{"formula": "Ho7PtI12", "sg": "R-3", "case": "(11-20)-oriented surface, I termination above I, from the bulk band edges", "xc": "r2SCAN+rVV10", "remark": "4f levels left out", "E_vac − E_VBM [eV]": 3.72}